First-principles data

Compound, Symmetry, System, Method, Remark, Specific surface energy [J/m2]
rhombohedral VB₃, R-3m, "(11-20) facet, 5.8 Å slab", PET-MAD-S 1.6 (machine-learned potential), -, 3.11
hexagonal La₂Rh₃Zn, P6₃/mmc, "(10-10) facet, 4.8 Å slab", HSE06, doubtful: it includes the strain energy of another functional's geometry, 1.25
hexagonal Zr₃PtNi₂Zn₃, P-62m, "(10-10) facet, 6.0 Å slab", r2SCAN, -, 2.21
Ta11Nb, Cmmm, "(010) surface, 7.0 Å film", rev-vdW-DF2, doubtful: it includes the strain energy of another functional's geometry, 2.71
tetragonal Hf₅TaFe₄, P4/mmm, "(101) facet, 9.2 Å slab", SOGGA, doubtful: it includes the strain energy of another functional's geometry, 2.95
orthorhombic Ti₃GeC, Cmcm, "(110) facet, 12.1 Å slab", SevenNet-l3i5 (machine-learned potential), -, 1.96
Pt3Cu4, C2/m, "(100) surface, 10.4 Å film", r2SCAN, -, 1.83
tetragonal MnAu₂Ag, I-4m2, "(100) facet, 4.0 Å slab", PBEsol, -, 1.34
Zr3AuC, Cmcm, "(110) surface, 9.7 Å film", PBEsol, -, 2.19
hexagonal ScFe₆Ge₆, P6/mmm, "(10-11) facet, 3.8 Å slab", MACE-MPA-0 (machine-learned potential), not the ground state, 1.39
hexagonal Ni₂Si, P-62m, "(10-10) facet, 16.6 Å slab", PBEsol, -, 2.38
tetragonal YCuBC, P4/nmm, "(100) facet, 5.3 Å slab", LDA, doubtful: it includes the strain energy of another functional's geometry, 2.27
tetragonal Rh₂WO₆, P4₂/mnm, "(001) facet, 18.0 Å slab", PET-OMat-S (machine-learned potential), -, 1.43
monoclinic Cu₂HfSSe₂, C2/m, "(001) facet, 13.3 Å slab", HSE06, -, 0.31
tetragonal Cs₂NbSeCl₅, I4mm, "(100) facet, 3.6 Å slab", HSE06, -, 0.10
tetragonal Al₂GeS, I-42d, "(110) facet, 7.9 Å slab", LDA, doubtful: it includes the strain energy of another functional's geometry, 0.83
In3AsSb2, C2/m, "(010) surface, 8.9 Å film", PET-MAD-S 1.6 (machine-learned potential), -, 0.34
NbNiGe, Pnma, "(010) surface, 3.7 Å film", r2SCAN, -, 2.12
rhombohedral W₆Ag, R-3, "(10-11) facet, 7.8 Å slab", HSE06, doubtful: it includes the strain energy of another functional's geometry, 3.46
cubic TiTaWAl, F-43m, "(110) facet, 6.7 Å slab", PET-OMat-S (machine-learned potential), -, 2.18
cubic PtGe₂, Fm-3m, "(110) facet, 10.6 Å slab", MACE-MPA-0 (machine-learned potential), -, 0.79
orthorhombic MnFe₂Co, Pmm2, "(110) facet, 7.9 Å slab", PBEsol, -, 3.02
Mg2CdZn2Te5, I-4m2, "(100) surface, 8.9 Å film", r2SCAN, -, 0.32
tetragonal AgZnPO₄, I-4, "(100) facet, 12.8 Å slab", r2SCAN, -, 0.64
monoclinic Pb₄SnS₅, C2/m, "(100) facet, 12.0 Å slab", r²SCAN+rVV10+SOC, doubtful: it includes the strain energy of another functional's geometry, 0.46
AuSn5P4, I4/mmm, "(100) surface, 5.9 Å film", PBEsol, "doubtful: the cells may differ in a second way, such as a distortion that only some of them made, so their differences needn't come from the stated change", 0.74
tetragonal AgSnBi, I4mm, "(100) facet, 8.4 Å slab", HISS, doubtful: it includes the strain energy of another functional's geometry, 0.47
RbK2Bi, P-6m2, "(11-20) surface, 9.3 Å film", r²SCAN+D4, -, 0.29
Ag3Te, P63/mmc, "(0001) surface, 9.5 Å film", HSE06, doubtful: it includes the strain energy of another functional's geometry, 0.52
rhombohedral YScAsTe, R3m, "(11-20) facet, 10.0 Å slab", HSE06, doubtful: it includes the strain energy of another functional's geometry, 1.02
rhombohedral Al₂B₃P₄As, R3m, "(11-20) facet, 5.2 Å slab", LDA, doubtful: it includes the strain energy of another functional's geometry, 1.10
tetragonal La₄AgAl, P4/mmm, "(110) facet, 5.4 Å slab", MACE-MPA-0 (machine-learned potential), -, 0.65